DFT results

formula; symmetry; method; mean Cl–neighbor distance (3 nearest neighbors) [angstrom]
Cd3F2Br3Cl; #42; DFT (PBEsol); 2.625